Computed values

With DFT (r2SCAN), we obtain for fluorine at the Σ5 (210)[001] symmetric tilt grain boundary in fcc gold (one segregated atom for every 0.76 nm² of boundary) (remark: this method missed its lab check) a segregation energy from a substitutional site in bulk Au (negative if bound) (most stable site) of -0.34 eV.